First-principles data

r2SCAN+rVV10 gives the reaction O-AlEt2* + NH3 → O-AlEt(NH2)* + C2H6 (co-reactant's ligand exchange; following O-H* + AlEt3 → O-AlEt2* + C2H6; the grafted Al is bonded to one O and one OH of the surface) on hydroxylated α-cristobalite SiO₂(101) with 4.9 single silanols per nm² (A = 1.63 nm² per surface cell) (remark: not checked against measurements) an E_ads of the unreacted molecule (negative = bound) of -1.04 eV, a reaction energy from separated reactants to separated products of -0.53 eV, an overall reaction energy at the best site found, separated reactants to separated products of -1.33 eV, a reaction energy excluding product desorption (separated reactants to adsorbed products) of -0.87 eV and a desorption energy of the volatile product of 0.34 eV.
HSE06-D3(BJ)//r2SCAN+rVV10 predicts that the reaction O-[C4H12NSi]* + HfCpCl3 → O-Hf(C5H5)Cl2* + [C4H12NSi]Cl (HfCpCl3 = trichloro(cyclopentadienyl)hafnium) at a full inhibitor layer of bis(dimethylamino)dimethylsilane (bound by SiMe2(NMe2)2 + H* → SiC4H12N* + C2H7N; 1.7 per nm²) on amorphous HfO2 with 6.7 OH per nm² (1.19 nm² cell) (remark: not checked against measurements; an unconfirmed saddle; one patch of a glass that a learned potential made) has an apparent activation energy relative to the separated reactants of 1.38 eV and a ΔE‡ (from the adsorbed state) of 2.13 eV.
r2SCAN meta-GGA predicts that one additional F atom incorporated in an amorphous TiN matrix (ensemble average over cells, no zero-point contribution) (remark: not checked against measurements; a cell of the glass isn't fully settled; for H in metallic glasses such barriers are mostly above the measured ones; a learned potential made the glass) has an energy barrier to permeation per permeating atom measured from gas-phase F₂ of -1.68 eV.
HSE06 on r2SCAN geometries predicts that an H atom (neighbours Ga at 1.58 Å (which has 3 O); nearest O at 2.77 and 2.84 Å) at an O vacancy holding one H (charge +1; as H on metal; the missing O was bonded to 1 In, 1 Ga and 1 Zn; nearest metals Ga at 1.5 Å, Zn at 2.4 Å, In at 3.3 Å, Zn at 3.4 Å and Zn at 3.4 Å) in amorphous InGaZnO4 of low density (5.24 g/cm³) (remark: such values missed their lab check, which had only other elements; a learned potential made the glass) has a ²H NMR quadrupolar coupling parameter C_Q of 0.069 MHz and an asymmetry parameter of the nuclear quadrupole interaction of 0.12.
rev-vdW-DF2 gives CHCCHCH(C)O on Mo(111) (remark: some starts fell apart, so it may be short-lived) a shortest C–Mo bond length between adsorbate and surface of 2.11 Å, a shortest O–Mo bond length between adsorbate and surface of 2.08 Å, a max. C-C bond length (adsorbate) of 1.54 Å, a length of the longest C-H bond within the adsorbed species of 1.11 Å and a C–O bond length in the adsorbate of 1.48 Å.
HSE06 on r2SCAN+rVV10 geometries predicts that zinc blende AlN co-doped with 16.7% Zn and 16.7% Ti on the cation sites (zero external stress, random alloy modelled by one Al₃₂Zn₈Ti₈N₄₈ SQS) (remark: not checked against measurements) has an E_VBM − E_VBM(wurtzite), aligned at the anions of -0.32 eV and a CBM offset from the wurtzite phase with alignment at the anions of -0.05 eV.
RPBE//rev-vdW-DF2 gives CH₂CH₂OH* dissociation to CHCH₂OH* + H* at the (0001) surface of ruthenium (remark: not checked against measurements) a Δ_rE for separately adsorbed species of -0.19 eV.
DFT-LDA predicts that wurtzite AlN with Sc on 25% of the cation sites, with the dopants filling whole columns along c (stress-free, Al36Sc12N48 cell, single domain) has a 33 component of the piezoelectric stress tensor e of 2.41 C/m2, a 31 component of the piezoelectric stress tensor e of -0.77 C/m2, a 15 component of the piezoelectric stress tensor e of -0.31 C/m2 and an e31,eff of a substrate-clamped thin film of -2.10 C/m2.